Computed values

Formula	Symmetry	Theory	Shear elastic modulus [GPa]	Elastic modulus [GPa]	Lateral contraction ratio ν	Density [g/cm³]	K [GPa]	Ranganathan–Ostoja-Starzewski anisotropy index
YPt<sub>2</sub>AlSi	P4/nmm	r²SCAN	36.0	100	0.39	10	152	2.9